[HSE06 on r2SCAN geometries] a-In-Zn-O (cation ratio In:Zn = 1:5), O atom (bonded to 1 In and 4 Zn; 3.49 Å from the defect) at interstitial H (charge +1; as a hydroxyl; nearest metals Zn at 2.2 Å, Zn at 2.3 Å, Zn at 2.5 Å, Zn at 2.8 Å and Zn at 2.9 Å) (remark: such values missed their lab check; a learned potential made the glass; the sign means little, as η is near 1): quadrupole coupling C_Q of ¹⁷O = -3.03 MHz
[ωB97M-V/C-PCM//B3LYP-D4] the aqueous cleavage of the Si-Ge bond of Si(GeH3)3-GeH3 (a cluster model of SiGe) by water (helped by H3PO4), 3 further explicit waters, etchant at 1 mol/L, direct path with no adduct (remark: this method missed its lab check): Gibbs energy of the reactant complex relative to the separated reactants (25 °C) = 45.4 kJ/mol, Gibbs energy of the intermediate relative to the separated reactants (with the bond broken and a new group on the center, 25 °C) = 145.6 kJ/mol, Gibbs energy of the second transition state relative to the separated reactants (2 H transfers, 25 °C) = 149.5 kJ/mol, Gibbs energy of the product complex relative to the separated reactants (25 °C) = 5.0 kJ/mol